Simulation summary

We ran DFT-PBEsol on the band of the Si-H stretch of SiH bonded to three Si (the higher in wavenumber of 2 such; 3 modes per cell) at the reacting site after the step Si-H* + SiMe3(NMe2) → Si-SiMe3* + HNMe2 on Si(111):H with one H on every atop site (1.2 nm² supercell) (remark: not checked against measurements; the product may have lower forms; rough, from few k-points) and found that its infrared intensity per cell, sum of the two in-plane polarizations is 2.9 km/mol.